crystal; symmetry; theory; elastic Debye temperature [K]
Hf3Zr3GaBi2; #189; r2SCAN; 276.7
Co2AlSi; #225; r2SCAN; 645.0
Ta2CoSi2; Immm; HSE06; 499.6
VRh2; Pnma; PBEsol; 382.2
ordered Hf0.5Ti1.5MoC2N; #5; MACE-MPA-0 (machine-learned potential); 674.6
BaIrPtS5O; #1; SevenNet-0 (machine-learned potential); 186.9
RhPtAl2; #123; PBEsol; 415.4
BaAuSn; #44; PBEsol; 187.3
Rh2Pd; #139; PBEsol; 427.8
ScZrIn; #107; PBEsol; 298.9
ordered Zr0.5Ti1.5VC3; #12; PBEsol; 887.5
CaCdC4N4S4; C2; PET-MAD-S 1.6 (machine-learned potential); 199.8
CsRbMgFeH6; #156; AM05; 268.5
LaPt4; #139; PBEsol; 157.7
Pt3Ag5; Cmmm; r2SCAN; 218.3
Mg3Au2Zn2; #65; PBEsol; 254.9